r2SCAN with HSE06 band edges gives fluorine incorporated on the oxygen sublattice (FO) in Sr-hardystonite (distrontium zinc disilicate) (site 4e at 0.36 0.86 0.74) a (1+/1-) thermodynamic transition level above the valence band edge of 4.89 eV and a (1+/1-) thermodynamic transition level below the conduction band edge of 0.92 eV.
r2SCAN+rVV10 with HSE06 band edges gives P on N's site in C15H15NSe2 (P-1) a number of unpaired electrons in the +1 charge state of 1, a number of unpaired electrons in the 0 charge state of 0.00 and a number of unpaired electrons in the -1 charge state of 1.
HSE predicts that the (21-30) surface of wurtzite MgTe (P63mc) (ending in MgTe over MgTe, from the bulk band edges) has an electron affinity of 2.99 eV.
r²SCAN predicts that a (100)-oriented surface of mercury zinc sulfide HgZnS2 (Pmc21, no. 26) (outermost layer ZnS, subsurface HgS, from the bulk band edges) has an electron affinity of 5.01 eV.
r2SCAN with HSE06 band edges gives a lithium interstitial (Li_i) in smithsonite (zinc(II) carbonate) (R-3c, no. 167) (in the growth that favours it most) (remark: further charges may be stable) a formation energy at the VBM for charge state +1 of -1.00 eV and a formation energy at the VBM for charge state 0 of 3.48 eV.
r²SCAN gives the neutral copper vacancy (VCu) in gamma′-Cu3Al (site 2a at 0.25 0.25 0.17, Cu-rich) a formation energy of the unrelaxed defect of 1.14 eV and a variation of the total magnetic moment of 0.0 μB.
r²SCAN predicts that the (001) surface of SnRuS (P21/c) (ending in Sn over S) has an isotropic part of the surface stress tensor (positive for tension) of -0.3 N/m.
r²SCAN gives the BiTiSbO6 (10-12) surface (P-31c, no. 163) (outermost layer 2 O, subsurface 2 O and TiSb, from the bulk band edges) an ionization potential (IP) of 6.66 eV.
r²SCAN gives a (001)-oriented surface of lanthanum titanium oxide La3Ti2O7 (I4/mmm, no. 139) (outermost layer La, subsurface O) a workfunction of 2.82 eV.
r2SCAN with HSE06 band edges gives N vacancy in Hf2ON2 (I4/mmm) (in the growth that favours it most) (remark: further charges may be stable) an E_form (EF at midgap) of 1.71 eV.
r2SCAN with HSE06 band edges gives an yttrium antisite on the gallium site (YGa) in yttrium gallium oxide Y4Ga2O9 (P21/c, no. 14) (site 4e at 0.09 0.67 0.39) a zero-phonon energy for hole capture at a centre of charge -2 of 3.98 eV, a relaxation energy for hole capture in charge state -2 of 1.50 eV, an average phonon energy ⟨ħω⟩ for hole trapping at a defect of charge -2 of 48 meV, a lower bound on the HR factor for hole capture at charge -2 of 31.1, a classical activation energy for non-radiative capture of a hole by the defect with charge -2 of 1.02 eV and a peak emission energy Eem for hole capture at charge -2 (if radiative) of 2.48 eV.
HSE predicts that La on Zr's site next to N on O's site in monoclinic ZrO2 (P21/c) has a binding energy for EF at midgap (energy released on pairing) of -0.37 eV, a binding energy for EF at the CBM (energy released on pairing) of -0.37 eV and a binding energy for neutral defects (energy released on pairing) of 1.95 eV.